{"formula": "α-cristobalite SiO2(101) slab bearing 4.9 single silanols (≡Si-OH) per square nanometer of surface", "case": "band of the bend of OH bonded to Ge (the lower in wavenumber of 2 such; one mode per cell) at the reacting site after the step Ge-O-H* + HfCl4 → Ge-O-HfCl3* + HCl (earlier: GeCl4 binds at O-H and loses Cl as HCl, then H2O replaces the grafted group's Cl with OH, releasing HCl (three times)), slab model with a cell area of 1.6 nm²", "xc": "DFT-PBEsol", "remark": "such values missed their lab check in r2SCAN+rVV10; the product may have lower forms", "harmonic normal-mode frequency [cm⁻¹]": 929}